DFT results

## C_O-H complex near the amorphous Al2O3/bixbyite In2O3(001) interface, 6.2 Å from interface 1, on the bixbyite In2O3 side
HSE06 results
remark: one site in one model; shallow levels aren't counted; the passivant doesn't stay bonded at the defect; includes a wider rearrangement of the stack; its depth differs with its charge
stable defect charge at E_F = 0, with E_F measured from the VBM of bixbyite In2O3: 7 e
net charge of the most stable defect state when E_F coincides with E_C of bixbyite In2O3: -1 e